Computed values

O dangling bond (backed by three Hf) near the interface of amorphous HfO2 on monolayer WS2, 1.8 Å into the amorphous HfO2 from interface 1, total charge 0, reaction: O-H + H′2 → O-H′ + HH′ by r2SCAN+rVV10 (remark: one path at one site in one model; an end point may not be fully relaxed; more than one step, with one saddle converged; not checked against measurements) => activation energy of the forward reaction 1.04 eV
transition state of the gas-phase abstraction Ti(N(CH3)2)2Cl2 + H → Ti(CH3NCH2)(N(CH3)2)Cl2 + H2, on the doublet surface by ωB97X-D3(BJ) => d(C–H) of the breaking bond 1.26 angstrom, MBO of the breaking C–H bond 0.60, r_H–H (bond being formed) 1.05 angstrom, forming-bond H-H bond order (Mayer) 0.37
reaction MoH2(EtCp)2* → MoH2(cyclo[C(CHCH3)CHCHCHCH])(EtCp)* + H* on Mo(110) precovered with 9.1 O per nm², A = 1.75 nm² by harmonic transition-state theory on RPBE//rev-vdW-DF2 (remark: an adsorbate's ring lies on the surface, and has nearly left its metal; may be too fast, as any rise to the separated fragments isn't counted) => log10 of the forward rate coefficient in s⁻¹ at 200 °C 5.8, log10 of the forward rate coefficient in s⁻¹ at 300 °C 6.9, log10 of the forward rate coefficient in s⁻¹ at 400 °C 7.6
a-InGaO (In:Ga = 1:1), O atom (bonded to 1 In and 2 Ga; to 2 In and 2 Ga without the defect; 2.55 Å from the defect) at an O vacancy with one H 3.3 Å away (charge -1; as H on metal; the missing O was bonded to 1 In and 2 Ga; the metals nearest to the vacant site are In at 1.5 Å, Ga at 1.7 Å, Ga at 2.7 Å, Ga at 3.5 Å and In at 3.7 Å) by HSE06 on r2SCAN geometries (remark: such values missed their lab check; a learned potential made the glass; metals trap two of the electrons, and in HSE06 such forms are almost never as stable as charge +1; the sign means little, as η is near 1) => ¹⁷O NMR quadrupolar coupling parameter C_Q 4.32 MHz
reaction Ni(iPr-amd)2* → Ni(CH3CH(CH3)NC(CH3)NC(CH3)CH3)(iPr-amd)* + H* on Al/Ni-terminated NiAl(110) precovered with 0.6 iPr-amd per nm², 1.64 nm² cell, iPr-amd: N,N'-diisopropylacetamidinate by harmonic transition-state theory on rev-vdW-DF2 (remark: this method missed its lab check on clean surfaces' barriers; the layer rearranges into a higher form than its reference, and a lower one may exist; may be too fast, as any rise to the separated fragments isn't counted) => log10 of the forward rate coefficient in s⁻¹ at 200 °C 0.5, log10 of the forward rate coefficient in s⁻¹ at 300 °C 2.7, log10 of the forward rate coefficient in s⁻¹ at 400 °C 4.3
gas-phase ligand-exchange reaction IrH3F3 + AlH3 → IrH4F2 + AlH2F by transition-state theory with Eckart tunneling on CCSD(T)//ωB97X-D3(BJ) (remark: not checked against measurements; in ωB97M-V at 300 °C it's limited by collisions, so only an upper bound; a species has a lower, rearranged form; overstated, as the saddle lies below the reactants; the pair may be trapped as a complex; strong spin-orbit coupling is left out; a species is a high-lying quartet, not what would really form; its basis overbinds saddles with such heavy atoms, so the barrier is probably too low) => log10(k_∞/cm³ molecule⁻¹ s⁻¹) at 100 °C -9.4, log10(k_∞/cm³ molecule⁻¹ s⁻¹) at 200 °C -9.3, log10(k_∞/cm³ molecule⁻¹ s⁻¹) at 300 °C -9.3, log10(k_∞/cm³ molecule⁻¹ s⁻¹) at 400 °C -9.2
Si-terminated HfSi(210) (lattice constants b < c < a) with adsorbed SiHBr by r2SCAN+rVV10//rev-vdW-DF2 (remark: the same calculation in rev-vdW-DF2 missed its lab check) => reaction energy to form it from the gases SiH4, HBr and H2 -1.89 eV
zinc-blende indium monophosphide (space group F-43m), In_P center, charge -1, spin 1/2, about Cs symmetry, nucleus: P with 4 In at 2.54 to 2.57 Å, 4.32 Å from the atom with the most spin by PBEsol on HSE06 geometries (remark: the isotropic part lacks core polarization; in a test radical the isotropic part was over 25% off the all-electron value) => isotropic hfcc a(³¹P) 37.3 MHz, b(³¹P) (A∥ = a + 2b) 11.9 MHz
rutile SnO2 (space group P42/mnm), Ru on Sn's site, charge +1, spin 3/2, about D2h symmetry, nucleus: O with 1 Ru at 1.95 Å and 2 Sn at 2.11 to 2.13 Å, 1.95 Å from the atom with the most spin, mean of 4 alike by DD-PBE0 on HSE06 geometries => ¹⁷O isotropic hyperfine coupling constant -3.38 MHz, uniaxial hyperfine constant b of the oxygen-17 nucleus (A∥ = a + 2b) -5.21 MHz, e²qQ/h for ¹⁷O 5.95 MHz, spin-up minus spin-down electron count in the atom's Voronoi cell 0.129 electrons
hexagonal gallium mononitride, Be_Ga–Al_Ga complex, net magnetization 1 μB (q = 0), 0 μB (q = -1) by DD-r2SCAN (remark: from an extrapolated curve; such values missed their lab check) => structural relaxation energy of the q = 0 state from the atomic positions of the q = -1 state 1.11 eV, Huang–Rhys factor in charge state 0, starting from the geometry of charge state -1 27
amorphous Al2O3/amorphous InGa3Zn2O8 heterostructure, Zn atom (bonded to 4 O at 1.89 to 2.10 Å; 1.3 Å from the defect's centre; 2.1 Å into the amorphous InGa3Zn2O8 from the interface) at a Ga vacancy with added H (charge -2; 1.6 Å into the amorphous InGa3Zn2O8 from the interface) in a stack by HSE06 ΔSCF (remark: atoms' shifts narrowly missed their lab check; one small model of the interface; includes a wider rearrangement of the stack; atoms move off their sites) => Zn 2p core-level shift relative to the same atom in the defect-free structure -1.41 eV
amorphous In-Ga-Zn oxide (In:Ga:Zn = 3:1:1), Zn atom (bonded to 5 O at 1.98 to 2.13 Å), defect-free, quenched sample 8 by r²SCAN (remark: such values missed their lab check; a learned potential made the glass) => ⁶⁷Zn quadrupolar coupling constant C_Q 6.7 MHz, quadrupolar asymmetry parameter η_Q 0.51